KCr5S8 in C2/m, No. 12, neutral vacancy on the S sublattice (site 2 of 4), 28-site supercell by r²SCAN (remark: not the ground state) → mean outward shift of the defect site's first shell of neighbours 0.040 Å, largest shift of a host atom 0.069 Å
YRhPdIn in F-43m, neutral In-on-Rh antisite, 32-atom cell by r²SCAN → mean outward shift of the defect site's first shell of neighbours 0.093 Å, largest shift of a host atom 0.109 Å
ScGe2TaO8 in I-4, neutral Ge vacancy (site 2 of 2), 24-atom cell by HSE → mean outward shift of the defect site's first shell of neighbours 0.147 Å, largest shift of a host atom 0.163 Å
TbAu2Si2 in I4/mmm, No. 139, neutral vacancy on the Si sublattice, 25-site supercell by GGA-PBEsol → mean outward shift of the defect site's first shell of neighbours -0.188 Å, largest shift of a host atom 0.416 Å
CrAlF6 in P-31c, No. 163, neutral vacancy on the F sublattice, 48-site supercell by r²SCAN → mean outward shift of the defect site's first shell of neighbours 0.112 Å, largest shift of a host atom 0.245 Å
Ba2Ir2SnSi in P4mm, No. 99, neutral vacancy on the Ba sublattice (next to 4 Ir and 4 Sn), 24-site supercell by GGA-PBEsol → mean outward shift of the defect site's first shell of neighbours -0.048 Å, largest shift of a host atom 0.178 Å
Mg3YPd4 in P4/mmm, No. 123, neutral vacancy on the Pd sublattice, 32-site supercell by r²SCAN → mean outward shift of the defect site's first shell of neighbours 0.004 Å, largest shift of a host atom 0.081 Å
ZnTiNb2O8 in P2, No. 3, neutral antisite Ti on the Nb sublattice (4-fold site), 24-site supercell by r²SCAN → mean outward shift of the defect site's first shell of neighbours -0.021 Å, largest shift of a host atom 0.093 Å